At the GGA-PBE level, Ni at the Zn position (Ni_Zn) (site 2 of 6) in monoclinic ordered Mg₀.₂₅Zn₀.₇₅O [Pm, #6] (substituted fraction x = 1/12) shows a total spin moment per cell of 2.062 Bohr magnetons and a largest atomic spin magnetic moment of 1.623 Bohr magnetons. According to GGA-PBE, orthorhombic scandium monogermanide(010) surface [Cmcm, #63] (slab thickness = 5.1 Å) has a density of electronic states g(E) within roughly 0.2 eV on either side of the Fermi level of 0.804 states/eV per atom. According to PET-OMat-S (machine-learned potential), Cd at the Al position (Cd_Al) in 2H-AuAlO₂ (substituted fraction x = 1/8) has a substitutional energy of 6.3 eV. According to r²SCAN, Ga at the Si position (Ga_Si) (site 1 of 2) in trigonal HfSiC₂ [P3m1, #156] (substituted fraction x = 1/8) has a unit-cell edge length a of 3.338 Å, a unit cell dimension c of 10.97 Å, an avg. dopant–NN distance (4 neighbors) of 2.082 Å and a ΔV/V (per-atom volumes) of 1.102 %. According to r²SCAN, In at the Sn position (In_Sn) (site 2 of 2) in rhombohedral ordered Sn₀.₂Ge₀.₂Si₀.₆ [R3m, #160] (substituted fraction x = 1/6) has a substitutional energy of 0.4 eV. At the PBE+D3 level, orthorhombic CuAgZn₄In₂Se₈ [Amm2, #38] shows a harmonic mean of the directional hole effective masses of 0.131 mₑ and an excess enthalpy over a mechanical mixture of I-42m CuZn₂InSe₄ and I-42m AgZn₂InSe₄ of 2.414 meV/atom. At the GGA-PBEsol level, orthorhombic CoPdGe₂(100) surface [Pmn2₁, #31] (slab thickness = 10.2 Å) shows a density of electronic states g(E) within roughly 0.2 eV on either side of the Fermi level of 0.494 states/eV per atom. At the r²SCAN level, a neutral Ge-on-V antisite in VWGe2Si2 [Amm2] (36-atom cell) shows a mean outward displacement of first-shell atoms from the defect site of 0.117 Å and a largest displacement of a host atom of 0.150 Å. According to GGA-PBEsol, a (001) film of ZrC (about 9 Å thick, with Mo for the outermost Zr) has a vacuum work function of 4.2 eV. At the r²SCAN level, B2NP [P3m1] shows a CBM effective mass of 0.41 mₑ. According to LDA, a neutral Zn monovacancy (V_Zn) (site 4 of 4) in trigonal ordered ZnS₀.₇₅Se₀.₂₅ [P3m1, #156] (32-atom host supercell, chemical potentials taken from the elemental phases) has a defect formation enthalpy ΔHf of 3.9 eV. At the GGA-PBEsol level, Ge substituting for Al in In2AlN3 [P3m1] (1 in 4) shows a substitutional energy of 2.8 eV. According to LDA, Sb at the S position (Sb_S) (next to 3 Ga) in rhombohedral ordered In₀.₅Ga₀.₅S [R3m, #160] (dopant: Sb, 7.14%) (remark: doubtful) has a total spin moment per cell of 0.000 Bohr magnetons and a largest atomic spin magnetic moment of 0.000 Bohr magnetons. At the LDA level, orthorhombic SRO [Cmcm, #63] shows a unit-cell edge length a of 3.187 Å, a length of lattice vector b of 9.882 Å and a unit cell dimension c of 7.342 Å. At the GGA-PBE level, the neutral Li interstitial (Liᵢ) in orthorhombic ordered TaAs₀.₅P₀.₅ [Imm2, #44] (calculated in a cell of 36 atoms) shows a density of electronic states g(E) within roughly 0.4 eV on either side of the Fermi level of 0.211 states/eV per atom. At the r²SCAN level, face-centered cubic zirconium(001) surface (slab thickness = 11.2 Å) shows an average nearest-neighbor distance ⟨dNN⟩ of 3.105 Å, a film thickness (nucleus to nucleus) of 8.812 Å and a separation of the closest pair of atoms of 3.080 Å. At the GGA-PBEsol level, neutral antisite Zn on the Si sublattice (Zn_Si) in rhombohedral zinc silicon nitride [R3m, #160] (28-atom host supercell, chemical potentials taken from the elemental phases) shows a defect formation enthalpy ΔHf of 1.9 eV. At the GGA-PBEsol level, trigonal rubidium hexafluorostannate(10-10) surface [P-3m1, #164] (slab thickness = 5.4 Å) shows a valence band maximum below the vacuum level of 6.8 eV. At the GGA-PBEsol level, orthorhombic MnCoB₂(100) surface [Pmn2₁, #31] (slab thickness = 9.0 Å) shows a magnetic moment of 0.5 μB per atom. At the LDA level, a neutral B monovacancy (V_B) (next to 2 C) in rhombohedral B₁₃C₂ (calculated in a cell of 30 atoms) shows a density of electronic states g(E) within roughly 0.4 eV on either side of the Fermi level of 0.139 states/eV per atom. Measurements on undoped Cu2O (cuprite, Pn-3m) find a band gap of 2.17 eV. At the PBE0 level, Ni at the Cu position (Ni_Cu) in cubic cuprous oxide [Pn-3m, #224] (substituted fraction x = 1/16) shows a calculated maximum bandgap in the neighbourhood of the Fermi energy of 2.465 eV, a calculated ε(lowest unoccupied) − ε(highest occupied) of 2.465 eV, a total spin moment per cell of 1 Bohr magnetons and a largest atomic spin magnetic moment of 0.755 Bohr magnetons. According to GGA-PBE, Ti at the Hf position (Ti_Hf) in trigonal HfTa₂C₃ [P-3m1, #164] (substituted fraction x = 1/4) has a unit-cell edge length a of 3.190 Å, a unit cell dimension c of 7.818 Å, an avg. dopant–NN distance (6 neighbors) of 2.255 Å and a ΔV/V (per-atom volumes) of -1.450 %. At the GGA-PBE level, a (11-20)-oriented film of AuAg (parent-cubic {110} orientation, thickness of about 9 Å, with replacement of the outermost silver by magnesium) shows a density of electronic states g(E) within roughly 0.2 eV on either side of the Fermi level of 0.306 states/eV per atom. According to LDA, a 2D form of ordered Al₀.₂₅Ga₀.₇₅Te (remark: doubtful: it includes the strain energy of another functional's geometry) has an enthalpy of mixing from the two-dimensional end members AlTe and GaTe of the same structure type of -9.067 meV/atom. According to r²SCAN, trigonal PdTeSe(11-20) surface [P3m1, #156] (slab thickness = 9.8 Å) has a vacuum work function of 4.7 eV. According to r²SCAN, monoclinic Mg₂CdZnTeSO₂ [Pm, #6] has a calculated electronic band gap of 0.2 eV. At the LDA level, orthorhombic titanium monoselenide(001) surface [Pnma, #62] (slab thickness = 12.3 Å) shows a density of electronic states g(E) within roughly 0.2 eV on either side of the Fermi level of 1.108 states/eV per atom. At the GGA-PBEsol level, tetragonal zinc indium telluride [I-4, #82] shows a ΔEf of -0.3 eV/atom. At the LDA level, a neutral O monovacancy (V_O) in alpha-tin monoxide [P4/nmm, #129] (32-atom supercell, Sn-rich conditions) (remark: doubtful: it includes the strain energy of another functional's geometry) shows a defect formation enthalpy ΔHf of 1.3 eV. According to GGA-PBEsol, neutral antisite Cl on the P sublattice (Cl_P) in rhombohedral Cd₂PCl [R3m, #160] (calculated in a cell of 28 atoms) has a mean outward displacement of first-shell atoms from the defect site of -0.032 Å and a largest displacement of a host atom of 0.558 Å. Experiment gives bulk Al2O3 (α (sapphire), R-3c) a band gap of 8.8 eV. According to HSE, theta-alumina(001) surface (slab thickness = 10.9 Å) has a calculated lowest direct bandgap of 4.485 eV. At the GGA-PBEsol level, a (001)-oriented film of iron (thickness ~9 Å, Co replacing the outermost Fe atoms) shows a magnetic moment of 2.2 μB per atom.